First-principles data

- tetragonal Pt3Ti4 [P4/mmm, No. 123]: PBEsol atomic volume 16 Å^3/atom